Computed values

Within HSE, AgPtSb (space group F-43m) is found to have a lowest Γ-point phonon frequency excluding acoustic modes (imaginary reported as negative) of 124.0 1/cm.